{"compound": "In at the (20-21)[1-210] symmetric tilt grain boundary in hcp Ru", "system": "substituting for Ru 1.3 Å from the boundary plane, one solute atom per 0.72 nm²", "method": "r2SCAN meta-GGA", "remark": "this method missed its lab check", "segregation energy from a substitutional site in bulk Ru (negative if bound) [eV]": -0.54}